Task: estimate the r2SCAN result for W6O15N [Pm] (wavelength: 555, thickness: 200).
Answer: ΔR between polarizations at 555 nm 9 points

Q: What does r2SCAN give for Au2Al7N7 [P3m1]?
A: The ΔR between polarizations at 555 nm is 17 points.